Compound	Symmetry	Case	Theory	Remark	Result
Ba3CaNb2O9	P-3m1	holes	r2SCAN + SOC	-	Seebeck coefficient α for a doping density of 1e+18/cm³ at 900 K 850 μV/K; Seebeck coefficient α for a doping density of 1e+19/cm³ at 900 K 651 μV/K; Seebeck coefficient α for a doping density of 1e+20/cm³ at 900 K 453 μV/K; Seebeck coefficient α for a doping density of 1e+21/cm³ at 900 K 254 μV/K
CrNbVO6	No. 102	-	r2SCAN+U	-	average volume per atom 10.5 Å³ per atom
melilite-type Eu2MnSi2O7	-	-	PBEsol+U	-	square of the largest thickness-shear coupling factor k 0.2 %; maximum effective transverse piezoelectric coefficient e31,f 0.14 C/m²; maximum energy harvesting figure of merit 0.26 GPa
CaZn2(BO3)2	No. 147	-	hybrid DFT (HSE06)	-	optical permittivity ε_opt 2.91; n 1.71; optical birefringence 0.099; reflectivity below the band gap 0.068; electronic polarisability 12.0 Å³ per formula unit
SrCaMgF6	P-31c	-	DFT (r2SCAN)	-	optical permittivity ε_opt 1.99; ε_ion 5.94; n 1.41; optical birefringence 0.020; reflectivity below the band gap 0.029; electronic polarisability 8.11 Å³ per formula unit
olivine Mn2GeS4	-	-	hybrid DFT (HSE06)	-	optical permittivity ε_opt 5.98; n 2.45; optical birefringence 0.158; reflectivity below the band gap 0.176; electronic polarisability 21.1 Å³ per formula unit
La2OS2	No. 36	-	DFT (r2SCAN)	-	centroid of the La-projected phonon DOS 121 cm-1; centroid of the O-projected phonon DOS 316 cm-1; centroid of the S-projected phonon DOS 213 cm-1
AgInSeS	No. 9	-	r2SCAN+rVV10 and r2SCAN	-	electron–LO-phonon coupling constant αe 0.289; electron polaron binding energy Ep 7.8 meV; m*_pol (electron) 0.10 m0; hole Fröhlich parameter αh 0.607; h⁺ polaron binding energy 17 meV; ⟨ħω_LO⟩ 27 meV
ordered Sr0.5Ca0.5HfO3	No. 26	-	DFT (r2SCAN)	without LO-TO splitting	highest optical phonon frequency at Γ 803 cm-1
Ca2ZnN2	No. 139	-	DFT (r2SCAN)	-	lattice vibrational free energy at 50 K 54 meV atom⁻¹; lattice vibrational free energy at 100 K 53 meV atom⁻¹; lattice vibrational free energy at 200 K 42 meV atom⁻¹; lattice vibrational free energy at 298 K 23 meV atom⁻¹; lattice vibrational free energy at 600 K -76 meV atom⁻¹; lattice vibrational free energy at 1000 K -263 meV atom⁻¹
strontium yttrium tantalate	No. 87	n-type conduction	HSE06 + SOC	-	Seebeck coefficient α for a doping density of 1e+18/cm³ at 900 K -737 μV/K; Seebeck coefficient α for a doping density of 1e+19/cm³ at 900 K -539 μV/K; Seebeck coefficient α for a doping density of 1e+20/cm³ at 900 K -342 μV/K; Seebeck coefficient α for a doping density of 1e+21/cm³ at 900 K -156 μV/K
calcite calcium carbonate	-	-	DFT (r2SCAN)	-	centroid of the Ca-projected phonon DOS 215 cm-1; centroid of the C-projected phonon DOS 1010 cm-1; centroid of the O-projected phonon DOS 497 cm-1
KSmPdO3	No. 12	-	DFT (r2SCAN)	-	wavenumber of the most intense infrared band 674 cm-1; IR intensity of the most intense mode 1086 km/mol; total intensity of the IR-active modes 3762 km/mol; maximum polar LO phonon wavenumber 748 cm-1
Ca4RuO6	No. 167	-	hybrid DFT (HSE06)	-	optical permittivity ε_opt 4.22; n 2.05; optical birefringence 0.051; reflectivity below the band gap 0.119; electronic polarisability 17.3 Å³ per formula unit
Hf2InC MAX phase	P63/mmc	-	r2SCAN + SOC	The undoped crystal's own electrons and holes change the coefficient by 10 μV/K or more up to 10²¹ per cm³ at 300 K, up to 10²¹ at 600 K and up to 10²¹ at 900 K, and the second set's often at heavier doping and lower temperature too. Those values hang on the overlap, and on giving electrons and holes the same relaxation time. r2SCAN can close a real gap	intrinsic carrier density at 300 K 8.6e+21 cm⁻³; intrinsic carrier density at 600 K 8.7e+21 cm⁻³; intrinsic carrier density at 900 K 8.7e+21 cm⁻³
ordered Ga0.5Al0.5P	No. 160	-	DFT (r2SCAN)	-	sum of the elastic compliance constants s11 and s12 at 0 K 4.95 1/TPa; compliance coefficient S13 (0 K) -1.14 1/TPa; compliance coefficient S33 (0 K) 6.09 1/TPa
Mn2CoSn	No. 44	T/K = 300	DFT (r2SCAN)	-	third- to second-order force ratio F3/F2 in percent at classical thermal displacements 16; Γ_4ph as a percentage of Γ_total for heat-carrying phonons 5; off-diagonal contribution to lattice thermal conductivity in percent 4
Cu3NbSeS3	No. 160	p-type transport	HSE06 + SOC	-	(S²σ/τ)_max at T = 300 K subject to abs(S) ≥ 100 μV/K 11 ×10¹⁰ W/(m K² s)
Ti2Se	No. 62	T/K = 300	DFT (r2SCAN)	metallic, and in good metals electrons carry most of the heat; the lattice part leaves out scattering by electrons, so may be too high	lattice thermal conductivity along the a axis 5.5 W/m-K; κ_lat (b axis) 11 W/m-K; lattice thermal conductivity along the c axis 7.2 W/m-K
TaPt3	No. 59	T/K = 600	DFT (r2SCAN)	-	third- to second-order force ratio F3/F2 in percent at classical thermal displacements 23; Γ_4ph as a percentage of Γ_total for heat-carrying phonons 18; off-diagonal contribution to lattice thermal conductivity in percent 8
Sr2PdH4	No. 62	-	DFT (r2SCAN)	-	hole Fröhlich parameter αh 1.81; h⁺ polaron binding energy 81 meV; polaronic hole mass 1.2 m0; ⟨ħω_LO⟩ 44 meV
CoSbS3	No. 62	T/K = 600	DFT (r2SCAN)	-	phonon frequency below which 50% of the heat is carried 93 cm-1; phonon frequency below which 90% of the heat is carried 190 cm-1
KLaTe2	R-3m	-	r2SCAN+rVV10	-	ΔHf -1.75 eV/atom
Na5AmO6	No. 12	T/K = 300	DFT (r2SCAN)	-	phonon frequency below which 50% of the heat is carried 69 cm-1; phonon frequency below which 90% of the heat is carried 478 cm-1